[DFT-PBEsol] Co2NiAl (space group I4/mmm): density of states within about 0.2 eV of the Fermi energy = 1.163 states/eV per atom, mean magnitude of the group velocity on the Fermi surface = 2.291 10⁵ m/s, spin polarization near the Fermi level = -64.28 %, largest atomic spin magnetic moment = 1.186 μB
[DFT (LDA)] CoNiSi4 (space group P4/mmm): density of states within about 0.2 eV of the Fermi energy = 0.187 states/eV per atom
[DFT (LDA)] Mn2RuCo (space group Pmmm), with the lattice vectors of Mn2FeCo: density of states within about 0.2 eV of the Fermi energy = 1.861 states/eV per atom, mean magnitude of the group velocity on the Fermi surface = 2.431 10⁵ m/s, spin polarization near the Fermi level = 1.22 %, largest atomic spin magnetic moment = 1.005 μB
[DFT-PBEsol] BaFe2ZrO6 (space group P4/mmm): density of states within about 0.2 eV of the Fermi energy = 0.529 states/eV per atom, spin polarization near the Fermi level = -55.82 %